Calculated properties

Within RPBE//rev-vdW-DF2, the reaction Mo(N(CH3)2)4(g) + 0.3429 CH3CH2I(g) + 4/5 H2(g) → Mo(s) + 24/7 HN(CH3)2(g) + 0.3429 CH2CHI(g) + 2/7 C2H6(g) + 4/7 HCN(g) (remark: this method missed its lab check, putting depositions too far uphill) is found to have a ΔEel for the reaction of -0.81 eV, a reaction free energy at 200 °C with each gas at 1 bar of -2.68 eV, a reaction free energy at 300 °C with each gas at 1 bar of -3.08 eV and a reaction free energy at 400 °C with each gas at 1 bar of -3.47 eV.